Computed values

formation of Al(SiH2F)F2 from AlF3 and SiH2 via gas-phase insertion by PW6B95-D3(BJ)//ωB97X-D3(BJ) -> enthalpy change of the reaction at 298 K -183.9 kJ mol⁻¹
gas-phase reaction AlBr2I → AlBr2 + I by r²SCAN+rVV10//PBE0-D3(BJ) (remark: not checked against measurements) -> reaction enthalpy ΔrH at T = 298 K 317.1 kJ mol⁻¹
gas-phase reaction Cu(hfac)2 → Cu(CF3C(O)CHCO)(hfac) + CF3, hfac: hexafluoroacetylacetonate by optB88-vdW//PBE0-D3(BJ) (remark: not checked against measurements) -> reaction enthalpy ΔrH at T = 298 K 268.1 kJ mol⁻¹
gas-phase protolysis Pt(MeCp)(CH3)3 + N2H4 → Pt(NH2NH)(MeCp)(CH3)2 + CH4 by PW6B95-D3(BJ)//ωB97X-D3(BJ) (remark: the same calculation in ωB97M-V missed its lab check on transition metals' reaction enthalpies) -> enthalpy change of the reaction at 298 K -8.0 kJ mol⁻¹
exchange reaction Zn(CH3)2(g) + AlH3(g) → ZnH(CH3)(g) + AlH2(CH3)(g) by PW6B95-D3(BJ)//ωB97X-D3(BJ) (remark: not checked against measurements) -> enthalpy change of the reaction at 298 K -16.7 kJ mol⁻¹
gas-phase reaction Ti(OiPr)4 → Ti(OH)(OiPr)3 + propene by PBE0-D3(BJ) (remark: not checked against measurements) -> reaction enthalpy ΔHr at T = 298 K 81.7 kJ mol⁻¹, ΔS_rxn at 298 K and 1 bar 190 J/(mol K)
the gas-phase oxidative addition Ir(acac)(CO) + HCl → IrH(acac)Cl(CO), acac: acetylacetonate by PW6B95-D3(BJ)//ωB97X-D3(BJ) (remark: the same calculation in ωB97M-V missed its lab check on transition metals' reaction enthalpies) -> enthalpy change of the reaction at 298 K -194.4 kJ mol⁻¹
the gas-phase reaction Pt(MeCp)(CH3)3 → Pt(CH3)2 + cyclo[C(CH3)CHCH(CH3)CHCH] by r²SCAN-D4//PBE0-D3(BJ) (remark: not checked against measurements) -> reaction enthalpy ΔrH at T = 298 K 150.5 kJ mol⁻¹
gas-phase reaction CH3C(O)OH + Si(CH3)(OSiH3)3 → CH4 + Si(OSiH3)3(OC(O)(CH3)), second reactant: a molecular model of a methyl; surface modeled: a low-k organosilicate by r²SCAN-D4//ωB97X-D3(BJ) (remark: not checked against measurements) -> enthalpy change of the reaction at 298 K -109.7 kJ mol⁻¹
the gas-phase reaction YH3 + H2O → YH2(OH) + H2 by ωB97M-V//PBE0-D3(BJ) (remark: not checked against measurements) -> reaction enthalpy ΔHr at T = 298 K -188.2 kJ mol⁻¹, free energy change ΔG for the reaction at 298 K, 1 bar -185 kJ mol⁻¹, free energy change ΔG for the reaction at 500 K, 1 bar -183 kJ mol⁻¹, free energy change ΔG for the reaction at 700 K, 1 bar -183 kJ mol⁻¹
gas-phase reaction BH2(OiPr) → BH + iPrOH by CCSD(T)//PBE0-D3(BJ) (remark: not checked against measurements) -> reaction enthalpy ΔHr at T = 298 K 482.8 kJ mol⁻¹
gas-phase protolysis Rh(C2H4)2Cp + HCOOH → Rh(C2H4)2(HCOO) + CpH by ωB97M-V//ωB97X-D3(BJ) (remark: this method missed its lab check on transition metals' reaction enthalpies) -> enthalpy change of the reaction at 298 K 78.0 kJ mol⁻¹, Gibbs free energy change for the reaction at 100 °C and 1 bar 76.0 kJ mol⁻¹, Gibbs free energy change for the reaction at 200 °C and 1 bar 75.5 kJ mol⁻¹, Gibbs free energy change for the reaction at 300 °C and 1 bar 75.1 kJ mol⁻¹, Gibbs free energy change for the reaction at 400 °C and 1 bar 74.7 kJ mol⁻¹
gas-phase reaction B(NEt2)3 + H2O → B(NEt2)2(OH) + HNEt2 by CCSD(T)//PBE0-D3(BJ) (remark: not checked against measurements) -> reaction enthalpy ΔHr at T = 298 K -28.8 kJ mol⁻¹
gas-phase reaction Mo(NMe2)6 + NH3 → Mo(NH2)(NMe2)5 + HNMe2 by ωB97M(2)//PBE0-D3(BJ) (remark: not checked against measurements) -> reaction enthalpy ΔHr at T = 298 K 27.4 kJ mol⁻¹
the gas-phase reaction Al(CH3CH(CH3)O)(C2H5)2 → Al(CH3CH(CH3)O)(C2H5)(CH2) + CH3 by ωB97M-V//PBE0-D3(BJ) (remark: not checked against measurements) -> reaction enthalpy ΔrH at T = 298 K 346.0 kJ mol⁻¹
gas-phase reaction SiCl3N(CH3)2 → SiCl3N(CH2)(CH3) + H by r²SCAN-D4//PBE0-D3(BJ) (remark: not checked against measurements) -> reaction enthalpy ΔrH at T = 298 K 371.7 kJ mol⁻¹
gas-phase reaction HF + cyclo[OSiH2OSiH2OSiH2OSiH2] → HOSiH2OSiH2OSiH2OSiH2F, second reactant: a molecular model of a siloxane ring of four Si; surface modeled: silica by ωB97M-V//ωB97X-D3(BJ) (remark: not checked against measurements) -> enthalpy change of the reaction at 298 K -41.1 kJ mol⁻¹, Gibbs free energy change for the reaction at 100 °C and 1 bar 0.4 kJ mol⁻¹, Gibbs free energy change for the reaction at 200 °C and 1 bar 12.2 kJ mol⁻¹, Gibbs free energy change for the reaction at 300 °C and 1 bar 23.9 kJ mol⁻¹, Gibbs free energy change for the reaction at 400 °C and 1 bar 35.7 kJ mol⁻¹
gas-phase ligand exchange CoCp2 + AlH3 → CoHCp + AlH2Cp by ωB97M-V//ωB97X-D3(BJ) (remark: not checked against measurements) -> enthalpy change of the reaction at 298 K 71.0 kJ mol⁻¹, Gibbs free energy change for the reaction at 100 °C and 1 bar 48.3 kJ mol⁻¹, Gibbs free energy change for the reaction at 200 °C and 1 bar 41.7 kJ mol⁻¹, Gibbs free energy change for the reaction at 300 °C and 1 bar 35.0 kJ mol⁻¹, Gibbs free energy change for the reaction at 400 °C and 1 bar 28.3 kJ mol⁻¹
gas-phase reaction SiMe3(NEt2) → SiHMe3 + EtN=CHMe by r²SCAN-D4//PBE0-D3(BJ) (remark: not checked against measurements) -> reaction enthalpy ΔHr at T = 298 K 124.1 kJ mol⁻¹
the gas-phase reaction CoI2 → Co + I2 by r²SCAN+rVV10//PBE0-D3(BJ) (remark: not checked against measurements; spin-orbit coupling is treated only roughly) -> reaction enthalpy ΔrH at T = 298 K 424.6 kJ mol⁻¹
gas-phase reaction Ir(acac)3 + NH3 → Ir(NH2)(acac)2 + Hacac, acac: acetylacetonato by ωB97M(2)//PBE0-D3(BJ) (remark: not checked against measurements) -> reaction enthalpy ΔHr at T = 298 K 145.6 kJ mol⁻¹
gas-phase reaction HfCl4 + cyclo[OSiH2OSiH2] → Hf(OSiH2OSiH2Cl)Cl3, second reactant: a molecular model of a siloxane ring of two Si; surface modeled: silica by ωB97M-V//ωB97X-D3(BJ) (remark: not checked against measurements; the new group bends back onto the metal, which a surface may not allow) -> enthalpy change of the reaction at 298 K -135.5 kJ mol⁻¹, Gibbs free energy change for the reaction at 100 °C and 1 bar -83.9 kJ mol⁻¹, Gibbs free energy change for the reaction at 200 °C and 1 bar -68.9 kJ mol⁻¹, Gibbs free energy change for the reaction at 300 °C and 1 bar -53.9 kJ mol⁻¹, Gibbs free energy change for the reaction at 400 °C and 1 bar -38.9 kJ mol⁻¹
gas-phase reaction InEt2(hmds) + HF → InEtF(hmds) + C2H6, hmds: bis(trimethylsilyl)amido by ωB97M(2)//PBE0-D3(BJ) (remark: not checked against measurements) -> reaction enthalpy ΔHr at T = 298 K -108.7 kJ mol⁻¹
gas-phase reaction Si2Cl6 + H2O → Si(SiCl3)Cl2(OH) + HCl by r²SCAN-D4//PBE0-D3(BJ) -> reaction enthalpy ΔHr at T = 298 K -13.9 kJ mol⁻¹
gas-phase reaction SiMe2Cl2 + NH3 → SiMeCl2(NH2) + CH4 by ωB97M-V//PBE0-D3(BJ) -> reaction enthalpy ΔHr at T = 298 K -58.2 kJ mol⁻¹, free energy change ΔG for the reaction at 298 K, 1 bar -59 kJ mol⁻¹, free energy change ΔG for the reaction at 500 K, 1 bar -60 kJ mol⁻¹, free energy change ΔG for the reaction at 700 K, 1 bar -60 kJ mol⁻¹
gas-phase protolysis Ir(acac)(CO)2 + H2O2 → Ir(OOH)(CO)2 + Hacac, Hacac: acetylacetone (enol), acac: acetylacetonate by PBE0-D3(BJ)//ωB97X-D3(BJ) (remark: the same calculation in ωB97M-V missed its lab check on transition metals' reaction enthalpies) -> enthalpy change of the reaction at 298 K 100.7 kJ mol⁻¹
the gas-phase insertion TiI4 + SiF2 → Ti(SiF2I)I3 by PBE0-D3(BJ)//ωB97X-D3(BJ) (remark: the same calculation in ωB97M-V missed its lab check on transition metals' reaction enthalpies; the bond is only partly broken in the product) -> enthalpy change of the reaction at 298 K -67.4 kJ mol⁻¹
gas-phase reaction RhCl(PF3)2 + NH3 → Rh(NH2)(PF3)2 + HCl by ωB97M-V//PBE0-D3(BJ) (remark: not checked against measurements) -> reaction enthalpy ΔHr at T = 298 K 89.9 kJ mol⁻¹, free energy change ΔG for the reaction at 298 K, 1 bar 94 kJ mol⁻¹, free energy change ΔG for the reaction at 500 K, 1 bar 96 kJ mol⁻¹, free energy change ΔG for the reaction at 700 K, 1 bar 98 kJ mol⁻¹
gas-phase reaction SiBr2(CH3)2 → SiBr(CH2)(CH3) + HBr by CCSD(T)//PBE0-D3(BJ) (remark: not checked against measurements) -> reaction enthalpy ΔrH at T = 298 K 319.9 kJ mol⁻¹
the gas-phase reaction TaCl4(NHEt) → TaHCl4 + HN=CHMe by PBE0-D3(BJ) (remark: not checked against measurements) -> reaction enthalpy ΔHr at T = 298 K 209.0 kJ mol⁻¹, ΔS_rxn at 298 K and 1 bar 169 J/(mol K)
gas-phase reaction TeH(OEt) → TeH(OH) + C2H4 by CCSD(T)//PBE0-D3(BJ) (remark: not checked against measurements) -> reaction enthalpy ΔHr at T = 298 K 60.0 kJ mol⁻¹
bimolecular oxidative-addition reaction between RhCl(CO)(g) and SiH4(g) producing RhH(SiH3)Cl(CO)(g) by ωB97M-V//ωB97X-D3(BJ) (remark: this method missed its lab check on transition metals' reaction enthalpies) -> enthalpy change of the reaction at 298 K -156.8 kJ mol⁻¹, Gibbs free energy change for the reaction at 100 °C and 1 bar -108.0 kJ mol⁻¹, Gibbs free energy change for the reaction at 200 °C and 1 bar -95.0 kJ mol⁻¹, Gibbs free energy change for the reaction at 300 °C and 1 bar -82.2 kJ mol⁻¹, Gibbs free energy change for the reaction at 400 °C and 1 bar -69.6 kJ mol⁻¹